Computed values

Compound, System, Functional, Remark, Result
a-SiO2 (4.1 OH/nm²), "reaction O-H* + HfCl4 → O-HfCl3* + HCl, lateral cell area: 1.45 nm²", r2SCAN+rVV10, this method missed its lab check on barriers; one patch of a glass that a learned potential made; the slab has a lower form, barrier height measured from the adsorbed state 0.59 eV; transition-state energy referenced to the reactants at infinite separation -0.73 eV
a-InGaZnO4 (cooling rate 270 K/ps), "In atom (bonded to 6 O; 3.93 Å from the defect) at an O vacancy holding two H (charge 0; as two H on metals; the missing O was bonded to 2 In and 2 Ga; nearest metals Ga at 1.8 Å, In at 2.1 Å, Ga at 2.4 Å, In at 2.5 Å and In at 3.6 Å)", r2SCAN meta-GGA, not checked against measurements; a learned potential made the glass; with the core hole its sign may differ, "ΔEB(In 1s, initial state) with respect to the pristine-film In average -0.17 eV; ΔEB(In 1s, initial state) with respect to the same site in the defect-free cell 0.02 eV"